Calculated properties

| crystal | case | method | remark | bulk energy difference ΔE, parent phase minus monoclinic (P21/c) phase [meV per cation] |
|---|---|---|---|---|
| unsupported 8-cation-layer ZrO₂ (112) slab cleaved from the tetragonal P42/nmc phase | indexed on a 3.6 × 3.6 × 5.2 Å cell, with 1 × (3 O replaced by 2 N) on each face per 37 Å² cell | r²SCAN+rVV10 | not checked against measurements | 60.9 |
| Pbcn Hf₀.₅Zr₀.₅O₂ (011) slab in vacuum (3 cation layers) | indexed on a 4.9 × 5.7 × 5.2 Å cell, Hf and Zr in alternate planes, bare | LDA on r²SCAN+rVV10 geometries | not checked against measurements | 194.4 |
| a free-standing (112) film of 8 cation layers cut from tetragonal (P42/nmc) HfO2 | indexed on a 3.6 × 3.6 × 5.2 Å cell, with 1 × (3 O replaced by 2 N) on each face per 36 Å² cell | PBEsol on r²SCAN+rVV10 geometries | not checked against measurements | 134.8 |